Simulation summary

BiCa$_2$S (11$\bar{2}$0) [R$\bar{3}$m], 8.0 Å film; r²SCAN; average nearest-neighbor distance ⟨d$_{NN}$⟩: 2.851 Å; film thickness t from the outermost nuclear positions: 6.120 Å; minimum interatomic distance: 2.677 Å
wurtzite GaP [P63mc], (11-20) surface, 5.7 Å film; GGA-PBEsol; E$_{vac}$ − E$_{CBM}$: 4.65 eV; vs experiment: GaP (cubic, F-43m): electron affinity = 4 eV
MgO$_6$WZn$_2$ [R3], Zn-site Cu (3-fold site), 1 in 8; optB86b-vdW (remark: doubtful: the run may have ended in a false, metastable or unconverged electronic or spin state); calculated widest DOS gap near the Fermi level E$_F$: 1.664 eV; calculated highest occupied to lowest unoccupied eigenvalue gap: 0.000 eV
AgAl$_6$NiRu$_2$ [C2], Al-site Hg (site 4 of 6), 1 in 18; HSE; electronic density of states near the Fermi level (within about 0.4 eV): 0.178 states/eV per atom
Cu$_2$SnTe$_3$ [Cm], Cu-site Si, 1 in 10; PET-MAD-S 1.6 (machine-learned potential); substitution energy E$_{sub}$: 1.78 eV
Fe2Ir3Zn [P4/mmm], (110) surface, 5.7 Å film; GGA-PBEsol; average nearest-neighbor distance ⟨d$_{NN}$⟩: 2.529 Å; film thickness t from the outermost nuclear positions: 4.278 Å; minimum interatomic distance: 2.471 Å
MgSe$_3$Zn$_2$ [I$\bar{4}$m2]; DD-RSH-CAM; calculated widest DOS gap near the Fermi level E$_F$: 3.359 eV; calculated highest occupied to lowest unoccupied eigenvalue gap: 3.359 eV
AlGa$_3$N$_4$ [R3m], neutral vacant Ga site (site 3 of 3), 32-atom cell, from the pure elements; HSE; formation energy E$_f$: 7.52 eV
Ba$_7$In$_3$O$_2$ [P2/m]; HSE; electronic density of states near the Fermi level (within about 0.4 eV): 0.504 states/eV per atom
AsAuC$_2$Ta$_4$ [P$\bar{6}$m2], As-site Sb, 1 in 4; MACE-MPA-0 (machine-learned potential); substitution energy E$_{sub}$: 1.10 eV
AlIn$_5$P$_5$Sb [P3m1], P-site Si (site 2 of 5), 1 in 15; GGA-PBEsol (remark: doubtful: the moment doesn't fit the electron count, so bands are partly filled on this k-mesh); cell spin magnetic moment: 0.526 μB; highest spin magnetic moment among all atomic sites: 0.045 μB
Te$_8$TiWZr$_2$ [C2/m]; HSE (remark: doubtful: it includes the strain energy of another functional's geometry); formation energy from the elements: -0.64 eV/atom
AsHfPd (10$\bar{1}$0) [P$\bar{6}$2m], 5.7 Å film; r2SCAN+SOC (remark: doubtful: it includes the strain energy of another functional's geometry); surface energy: 1.58 J/m^2
Hf$_3$Se$_3$Te$_5$Zr [P3m1], neutral native Hf interstitial, 48-atom cell; r2SCAN+D3(BJ); electronic density of states near the Fermi level (within about 0.4 eV): 0.285 states/eV per atom
Mg$_2$O$_6$SnZr [R3], neutral vacant Mg site (site 2 of 2), 40-atom cell, from the pure elements; HSE (remark: doubtful: it includes the strain energy of another functional's geometry); formation energy E$_f$: 9.64 eV
Ga$_5$InS$_3$Se$_2$Te [Cm]; MACE-MPA-0 (machine-learned potential) (remark: doubtful: it includes the strain energy of another functional's geometry); formation energy from the elements: -0.54 eV/atom